formula, symmetry, system, theory, remark, E_form [eV]
Ag4CuIn, P3m1, "neutral In vacancy, 24-atom cell, from the pure elements", r²SCAN+SOC, doubtful: it includes the strain energy of another functional's geometry, -0.51
Ti₅Co₃, P6₃/mcm, "V_{Ti}[0] (8-fold site), 32-atom cell, Co-rich", DFT (r2SCAN), -, 1.14
FrLiMgTe2, I-4m2, "neutral Mg vacancy, 25-atom cell, from the pure elements", MS1, doubtful: it includes the strain energy of another functional's geometry, 4.02
SrAu₁₁Cu, P-1, "Cu_{Au}[0] (next to 8 Au and 2 Cu), 26-atom cell, from the pure elements", DFT (PBEsol), -, -0.04
TiClI₂, Ama2, "V_{Cl}[0], 32-atom cell, from the pure elements", PET-OMat-S (machine-learned potential), doubtful: it includes the strain energy of another functional's geometry, 2.84
AgCuS, Cmcm, "Cu_{Ag}[0], 24-atom cell, from the pure elements", PBEsol+D3(BJ), doubtful: it includes the strain energy of another functional's geometry, 0.39
Ca₃Cu₂Zn₂Sb₄, P-3m1, "V_{Cu}[0], 44-atom cell, from the pure elements", r²SCAN+D3(BJ), -, 0.15
NaLi₂LaBi₂, C2/m, "V_{Na}[0], 24-atom cell, from the pure elements", BLYP, doubtful: it includes the strain energy of another functional's geometry, 0.71